* β-Si3N4(0001) with 6.0 OH and 6.0 NH per nm², tetrakis(dimethylamido)hafnium adsorbed on a full inhibitor layer of bis(dimethylamino)dimethylsilane (bound by SiMe2(NMe2)2 + H* → SiC4H12N* + C2H7N; 2.0 per nm²), less one molecule per cell,, 1.50 nm² cell: r2SCAN+rVV10 (remark: the slab has a lower form) shortest adsorbate–surface N–H distance (N of the adsorbate, H of the surface) 1.62 Å, z-position of the precursor Hf relative to the top heavy atom of the undisturbed layer 1.1 Å, Q_Bader(adsorbate) 0.10 e
* amorphous SiO2 surface with an OH density of 4.1 nm⁻², tetrakis(dimethylamido)hafnium adsorbed on a full inhibitor layer of tris(dimethylamino)(methyl)silane (bound by SiMe(NMe2)3 + H* → SiC5H15N2* + C2H7N; 1.4 per nm²), less one molecule per cell,, 1.45 nm² cell: r2SCAN+rVV10 (remark: one patch of a glass that a learned potential made; the slab has a lower form) shortest adsorbate–surface N–H distance (N of the adsorbate, H of the surface) 1.48 Å, z-position of the precursor Hf relative to the top heavy atom of the undisturbed layer -0.1 Å, Q_Bader(adsorbate) 0.14 e